DFT results

Calculations on L10 FeNi (initial symmetry P4/mmm) with WC yield a magnetization M of 1.56 μB per atom. In the lab, Fe0.5Ni0.5 (alloy, Fm-3m) shows a saturation moment per atom of 1.56 μB (single crystal, 300 K, disordered, volume magnetization).
Calculations on CdCu$_{2}$O$_{4}$Sn [P-3m1, No. 164] with PBE+D3(BJ) yield a magnetization M of 0.08 μB per atom.